an As vacancy near the interface of HfO2 on In-terminated InAs(001) (5.0 Å into the InAs from interface 1, the upper cation-terminated (001) face of InAs against HfO2, at a site bonded to 4 In) was studied in DFT (r2SCAN) (remark: one site in one model; one charge is only metastable; the same calculation in HSE06 missed its lab check), where its transition level above valence band of InAs (+3/+2) equals 0.13 eV, its transition level above valence band of InAs (+3/+1) equals -0.15 eV, its transition level above valence band of InAs (+2/+1) equals -0.43 eV, its transition level above valence band of InAs (+1/0) equals 0.54 eV, its transition level above valence band of InAs (+1/-1) equals 0.41 eV and its transition level above valence band of InAs (0/-1) equals 0.28 eV.